DFT results

Crystal	Symmetry	System	Theory	Electronic density of states near the Fermi level (within about 0.2 eV) [states/eV per atom]
tetragonal CaLa₅	P4/mmm	(110) surface, 5.1 Å thick film	DFT-PBEsol	1.809